MgPt5Ag2 (P2/m), (001) surface, slab: large
functional: the study of adsorption in BEEF-vdW (on RPBE's structures)
spread of the adsorption energy of H2O over BEEF-vdW's ensemble: 0.11 eV
spread of the adsorption energy of NH3 over BEEF-vdW's ensemble: 0.16 eV
spread of the adsorption energy of H2O less that of NH3 over BEEF-vdW's ensemble: 0.13 eV